Q: What does DFT (PBE) give for La₄Co₁₂Ge [Im3̄m]?
A: The a is 8.237 Å.

Q: What does DFT (PBE) give for CuAs₂ [Pnnm]?
A: The volume per atom is 18.4 A^3/atom.